DFT results

Crystal & Space group & Case & Functional & Remark & Longest Ga bond length in the first coordination shell [Å] \\
\hline
Ga & Cmce & +3.6% biaxial strain in the (100) plane & GGA-PBE & doubtful & 2.818 \\